La4AsN3 [Pm-3m]
functional: LAK
remark: doubtful: it includes the strain energy of another functional's geometry
E_mix (ref. LaN and LaAs, both Fm-3m): 344.5 meV/atom

La4As3N [Pm-3m]
functional: LAK
remark: doubtful: it includes the strain energy of another functional's geometry
E_mix (ref. LaN and LaAs, both Fm-3m): 254.3 meV/atom

La2AsN [P4/mmm]
functional: PBEsol+D3(BJ)
remark: doubtful: it includes the strain energy of another functional's geometry
E_mix (ref. LaN and LaAs, both Fm-3m): 395.1 meV/atom